Simulation summary

We ran r2SCAN on an interstitial N atom in α-Al2O3 (R-3c) (charge -1, C1 symmetry, atom: the defect's N, with 1 O and 3 Al as neighbours) and found that its maximum eigenvalue of the atom's 3×3 on-site Hessian block (all other atoms frozen) is 31.9 eV/Å², its on-site force constant along the intermediate principal axis (all other atoms fixed) is 29.2 eV/Å² and its lowest eigenvalue of the single-atom Hessian (all other atoms frozen) is 16.4 eV/Å². We ran r2SCAN on a defect pair of a P substitutional on Si and the C self-interstitial in 4H-SiC (4H polytype, charge -1, C1 but nearly Cs symmetry, atom: the defect's C, with 1 C, 1 P and 3 Si as neighbours) and found that its maximum eigenvalue of the atom's 3×3 on-site Hessian block (all other atoms frozen) is 64.8 eV/Å², its on-site force constant along the intermediate principal axis (all other atoms fixed) is 29.9 eV/Å² and its lowest eigenvalue of the single-atom Hessian (all other atoms frozen) is 4.75 eV/Å². When C on O's site next to Si on Hf's site in monoclinic HfO2 (P21/c) (charge -2, at a 4-fold site of O, C1 symmetry, atom: the defect's C, with 1 Si, 3 Hf and 4 O as neighbours) is calculated with r2SCAN, the maximum eigenvalue of the atom's 3×3 on-site Hessian block (all other atoms frozen) is 27.1 eV/Å², the on-site force constant along the intermediate principal axis (all other atoms fixed) is 15.1 eV/Å² and the lowest eigenvalue of the single-atom Hessian (all other atoms frozen) is 12.3 eV/Å². We ran r2SCAN on a defect pair of a C substitutional on N and an interstitial H atom in beta-Si3N4 (charge 0, Cs symmetry, atom: the defect's C, with 1 H and 3 Si as neighbours) and found that its maximum eigenvalue of the atom's 3×3 on-site Hessian block (all other atoms frozen) is 40.2 eV/Å², its on-site force constant along the intermediate principal axis (all other atoms fixed) is 35.3 eV/Å² and its lowest eigenvalue of the single-atom Hessian (all other atoms frozen) is 34.2 eV/Å². When a defect pair of an O-site vacancy and an interstitial H atom in alpha-quartz SiO2 (charge -1, C1 symmetry, atom: the defect's H, with 1 Si as neighbours) is calculated with r2SCAN, the maximum eigenvalue of the atom's 3×3 on-site Hessian block (all other atoms frozen) is 14.1 eV/Å², the on-site force constant along the intermediate principal axis (all other atoms fixed) is 3.90 eV/Å², the lowest eigenvalue of the single-atom Hessian (all other atoms frozen) is 3.78 eV/Å² and the harmonic zero-point energy difference (H minus D) is 71 meV. We ran r2SCAN on substitutional Mg in Si-I (charge 0, C3v but nearly Td symmetry, atom: the defect's Mg, with 4 Si as neighbours) and found that its maximum eigenvalue of the atom's 3×3 on-site Hessian block (all other atoms frozen) is 8.16 eV/Å², its on-site force constant along the intermediate principal axis (all other atoms fixed) is 5.09 eV/Å² and its lowest eigenvalue of the single-atom Hessian (all other atoms frozen) is 5.03 eV/Å².